With B3LYP-D4/C-PCM, we obtain for the TS1 structure on the aqueous-phase pathway for Si–N scission of SiF3-N(CH3)2 (a molecular model of SiCN) by the HF2⁻ anion (3 further explicit waters, etchant at 1 mol/L, associative path; at this point: Si-F forms and H transfer) a length of the Si–N bond to the leaving group of 1.678 angstrom, an imag. freq. (abs. value) of 149 cm^-1, a length of the forming Si–F bond of 2.314 angstrom and a ∠(forming bond, bond to LG) of 87 degrees. Calculations on an O atom (bonded to 2 In and 2 Zn at 1.98 to 2.25 Å) in amorphous 5:1:6 indium-gallium-zinc oxide (defect-free, quenched sample 7) with LAK on r²SCAN geometries (remark: such values missed their lab check; a learned potential made the glass) yield a ¹⁷O quadrupole coupling constant (C_Q) of -1.39 MHz. With PBEsol on r²SCAN+rVV10 geometries, we obtain for a free-standing (111) film of 6 cation layers cut from polar orthorhombic (Pca21) ZrO2 (polar axis c, 1×2 cell, with 2 × (OH⁻ added on the positive face and H⁺ added on the negative face), doped with 1 Si for Zr per 92 Å² cell, dopants in the outermost cation layer at the polarization's positive face) (remark: not checked against measurements; includes a lasting rearrangement of the host) a ΔE_sol (reactant α-cristobalite, product m-ZrO2) of 0.251 eV per Si. Calculations on the gas-phase reaction (cod)Ir(acac) + SiH2Cl2 → (cod)Ir(SiHCl2) + acacH (Hacac: acetylacetone (enol), acac: acetylacetonate, cod: 1,5-cyclooctadiene) with ωB97M-V//ωB97X-D3(BJ) (remark: not checked against measurements) yield an enthalpy change at 298 K from the separated reactants to the singlet activated complex of step 2 of 2 of 40.3 kJ mol⁻¹. With BEEF-vdW on rev-vdW-DF2 geometries, we obtain for an ordered monolayer of the carboxylic acid C19H38O2 (R-COOH → RCOO* + ½ H2, R = octadecyl) on clean β-Mo2N(001) (3.69 molecules per nm², 2 per cell) (remark: not checked against measurements; r2SCAN+rVV10's magnetism here may be an artefact) a bare-surface work function Φ_0 of 4.06 eV. Calculations on a C atom (bonded to H and 2 C, and to W of the surface; C-C 1.49 to 1.50 Å, C-surface W 2.36 Å) of intact adsorbed RuCp2 on bare W(110) (coverage 0.88 per nm²) with RPBE ΔSCF on r²SCAN+rVV10 geometries (remark: not checked against measurements; partly dissociated, with a bond stretched by over 18%) yield a work-function-corrected C 1s BE shift (adsorbate-free surface Φ added) relative to C bonded to H, 2 C and Ru in gas-phase Ru(C5H5)2 of -1.02 eV. Calculations on a C atom (bonded to H and 2 C; one of 5 alike) of intact adsorbed benzaldehyde on dehydrated amorphous SiO2 surface exposing strained silicon atoms and bearing 1.4 free OH groups per square nanometer (coverage 0.69 per nm²) with r²SCAN ΔSCF on r²SCAN+rVV10 geometries (remark: not checked against measurements; one small patch, and a learned potential made the glass; the surface is metastable, as it has a lower form; at best metastable, as a reacted form is lower; less sure, as electrons probably drifted into a level that the hole pulls down) yield a core-level C 1s binding-energy shift (relative to C bonded to H and 2 C in gaseous benzaldehyde, a mean over 5 such atoms) of 0.49 eV and a final-state (screening) part of the C 1s shift (relative to C bonded to H and 2 C in gaseous benzaldehyde, a mean over 5 such atoms) of -0.85 eV. With optB88-vdW//rev-vdW-DF2, we obtain for the reaction (Cp)* → cyclo[CCHCHCHCH]* + H* on Si-terminated Mo5Si3(110) (remark: not checked against measurements) a reaction energy for separately adsorbed reactants and products of -0.31 eV. With rev-vdW-DF2//r²SCAN+rVV10, we obtain for the reaction AsH2* + H* → AsH* + H2(g) (elimination from an adsorbed fragment; the group's H leaves with the other site's H) at two bonded surface atoms (Ge-AsH2 and Ge-H) on Ge(110) surface with its remaining dangling bonds terminated by H (1.36 nm² cell) (remark: not checked against measurements; the path's product lies well above the lowest) a ΔE to the non-interacting products (reaction energy) of 1.55 eV, a reaction energy, final state = products on the surface before desorption of 1.49 eV and a desorption energy E_des (gaseous product) of 0.05 eV. With PBEsol on rescaled r²SCAN geometries, we obtain for oxygen trapped by the nitrogen vacancy in tetragonal Ti2CN (space group I41/amd, no. 141) (O next to 6 Ti) (remark: not checked against measurements; the lowest interstitial has a host atom off its site, which may take a high barrier to reach; in the undisturbed crystal it would dissolve less, bind to vacancies much more strongly and perhaps move faster) a binding energy of interstitial oxygen to the vacancy excluding ZPE (positive for attraction) of 5.01 eV and a zero-point-corrected vacancy binding energy E_bind of interstitial O (ZPE from r2SCAN, positive when binding is favorable) of 5.01 eV. Calculations on an O atom (bonded to 3 In at 2.09 to 2.15 Å) in non-crystalline In2O3 (defect-free, quenched sample 7) with LAK on r²SCAN geometries (remark: such values missed their lab check; a learned potential made the glass) yield a ¹⁷O quadrupole coupling constant (C_Q) of 3.21 MHz. With TASK on r²SCAN geometries, we obtain for P-site-doped InP (F-43m) with 6.1×10²⁰ Sb atoms per cm³ (3.12% of that sublattice) (periodic array of neutral dopants, at the undoped r2SCAN+rVV10 lattice, no spin-orbit coupling) (remark: not checked against measurements) a cell volume times rms matrix element of the dopant potential between conduction states separated by 0.93 Å⁻¹ and lying 0.90 eV from the band edge of 65 eV Å³. Calculations on the reaction MoO2Cl2* → MoOCl2* + O* on Mo(110) precovered with 3.6 CH3 per nm² (1.12 nm² cell) with harmonic transition-state theory on r²SCAN+rVV10//rev-vdW-DF2 (remark: the same calculation in rev-vdW-DF2 missed its lab check on clean surfaces' barriers; may be too fast, as any rise to the separated fragments isn't counted) yield a log10 of the rate constant of the forward reaction in s⁻¹ at 200 °C of 11.0, a log10 of the rate constant of the forward reaction in s⁻¹ at 300 °C of 11.3, a log10 of the rate constant of the forward reaction in s⁻¹ at 400 °C of 11.5 and a log10 of the unblocked reaction probability per gas-surface encounter at 300 °C (no blocking by the layer) of 0.0. With ωB97M-V//r²SCAN+rVV10, we obtain for the reaction O-H* + SnH4 → O-SnH3* + H2 (first ligand exchange) on hydroxylated (110) face of rutile SnO2 with 4.7 terminal OH and 4.7 bridging OH per nm² (1.29 nm² cell) (remark: r2SCAN+rVV10 missed its lab check on barriers; sensitive to the slab's thickness) a ΔE‡ (from the adsorbed state) of 1.23 eV, a saddle-point energy relative to the separated reactants of 0.90 eV, a backward barrier from the adsorbed products of 1.15 eV and an E_a,overall incl. desorption (largest energy increase from any state to a later one) of 1.23 eV. With r²SCAN+rVV10//rev-vdW-DF2, we obtain for the reaction CuCl* + Al* → AlCl* + Cu* on Al/Cu-terminated η2-CuAl(001) (axes b < c < a) (remark: this method puts whole depositions too far uphill) a reaction energy for separately adsorbed reactants and products of 0.48 eV. With r2SCAN, we obtain for C at a vacancy of Cu near Cu on Al's site in Cu2Al3 (space group P-3m1) (replacing one 2d Al atom) (remark: may depend on the cell's size) a distance from the C defect atom to the nearest Cu site of the perfect lattice of 0.97 angstrom.